hydroxylated α-cristobalite SiO$_2$(101) with 4.9 single silanols per nm², reaction CoCp(CO)2 → Co(C5H5)(CO)* + CO (neutral ligand's displacement), 1.63 nm² slab cell by transition-state theory on ωB97M-V//r2SCAN+rVV10 (remark: not checked against measurements) -> log10 of the rate of crossing the barrier in s⁻¹ (from the gas at 1 Torr, per free site, 100 °C) -12.5, log10 of the rate of crossing the barrier in s⁻¹ (from the gas at 1 Torr, per free site, 200 °C) -9.7, log10 of the rate of crossing the barrier in s⁻¹ (from the gas at 1 Torr, per free site, 300 °C) -7.8, log10 of the rate of crossing the barrier in s⁻¹ (from the gas at 1 Torr, per free site, 400 °C) -6.5, log10 of the rate constant of crossing the barrier in s⁻¹ (from the adsorbed state, 100 °C) -9.0, log10 of the rate constant of crossing the barrier in s⁻¹ (from the adsorbed state, 200 °C) -4.2